Calculated properties

[r2SCAN meta-GGA] Sr₂Cu₅Zn₅ (space group Pmmm, orthorhombic): stiffness coefficient c44 = 28.5 GPa, stiffness coefficient c55 = 37.4 GPa, stiffness coefficient c66 = 44.4 GPa
[r2SCAN+rVV10] Ta₂NbMoS₈ (space group Pmm2, orthorhombic): stiffness coefficient c44 = 8.9 GPa, stiffness coefficient c55 = 72.2 GPa, stiffness coefficient c66 = 9.4 GPa
[r2SCAN meta-GGA] SrAg2RhF8 (space group P2/m): stiffness coefficient c46 = -2.1 GPa
[r2SCAN meta-GGA] Y₁₀Sn₃Sb₃ (space group P6̄2m, hexagonal): stiffness coefficient c11 = 140 GPa, stiffness coefficient c12 = 51.2 GPa, stiffness coefficient c13 = 31.4 GPa, stiffness coefficient c33 = 112 GPa, stiffness coefficient c44 = 43.5 GPa
[r2SCAN meta-GGA] MgSc₂HfN₄ (space group P2/m, monoclinic): stiffness coefficient c44 = 159 GPa, stiffness coefficient c55 = 156 GPa, stiffness coefficient c66 = 161 GPa, stiffness coefficient c15 = 8.9 GPa, stiffness coefficient c25 = -20.6 GPa, stiffness coefficient c35 = -13.3 GPa
[r2SCAN meta-GGA] Zr2TiAgN (space group P4/mmm): stiffness coefficient c11 = 305 GPa, stiffness coefficient c12 = 72.3 GPa, stiffness coefficient c13 = 90.0 GPa, stiffness coefficient c33 = 309 GPa, stiffness coefficient c44 = 69.4 GPa, stiffness coefficient c66 = 71.6 GPa
[r2SCAN meta-GGA] K₃BaCu₇S₆ (space group C2/m, monoclinic): stiffness coefficient c11 = 74.6 GPa, stiffness coefficient c12 = 32.1 GPa, stiffness coefficient c13 = 22.6 GPa, stiffness coefficient c22 = 72.9 GPa, stiffness coefficient c23 = 20.9 GPa, stiffness coefficient c33 = 68.8 GPa
[r2SCAN meta-GGA] Mg₁₇Al₁₁Ge (space group Cm, monoclinic): stiffness coefficient c46 = 0.1 GPa